First-principles data

Formula & Space group & System & Method & Remark & Mean electron mass [m_e] \\
\hline
SnGePCl & - & 2D sheet, +0.75% in-plane biaxial strain & rev-vdW-DF2 & doubtful: the k-points may have missed a band edge, or a crossing of bands & 0.51 \\
Sr2TiSnO6 & I4/m & +2.4% biaxial strain in the (001) plane & PBEsol & - & 0.58 \\
orthorhombic InAl$_{2}$P$_{3}$ & No. 36 & ε$_{biax}$ = -1.5% in the (001) plane & PBE & doubtful: the k-points may have missed a band edge, or a crossing of bands & 0.34 \\
monoclinic Ca$_{4}$IBr$_{7}$ & No. 8 & - & AM05 & - & 0.80 \\